First-principles data

GGA-PBEsol run on ZnRh2B (P2_1/m) finished: density of states N(E) averaged over approximately EF ± 0.4 eV = 0.380 states/eV per atom
r2SCAN+rVV10 run on 1T-TiTe2 finished: density of states N(E) averaged over approximately EF ± 0.4 eV = 0.460 states/eV per atom
r2SCAN+SOC run on ZnPd14Sc (P4/mmm), neutral palladium vacancy defect (site 3 of 5), 32-atom supercell finished: density of states N(E) averaged over approximately EF ± 0.4 eV = 1.044 states/eV per atom
rVV10 run on Li2IrCl6 (R-3), S substituting for Cl, 4.17% S finished: density of states N(E) averaged over approximately EF ± 0.4 eV = 0.514 states/eV per atom, spin polarization near the Fermi level = -29.25 %, net spin magnetization integrated over the cell = 0.967 Bohr magnetons, largest local magnetic moment (spin contribution) = 0.504 Bohr magnetons
PBEsol+D3(BJ) run on CuBa (R-3m) (remark: doubtful: the average over energy may be far from the value at the Fermi level itself, and can even change the other way) finished: density of states N(E) averaged over approximately EF ± 0.4 eV = 0.780 states/eV per atom
r2SCAN+SOC run on Sn2Pt9Sb (P4/mmm), neutral tin self-interstitial, 24-atom supercell finished: density of states N(E) averaged over approximately EF ± 0.4 eV = 0.531 states/eV per atom
optB88-vdW run on MoHfN2 (P312) finished: density of states N(E) averaged over approximately EF ± 0.4 eV = 0.338 states/eV per atom
GGA-PBEsol run on Nb5Se4 (I4/m), W substituting for Nb (12-fold site), 1 in 15 (remark: doubtful: the average over energy may be far from the value at the Fermi level itself, and can even change the other way) finished: density of states N(E) averaged over approximately EF ± 0.4 eV = 0.561 states/eV per atom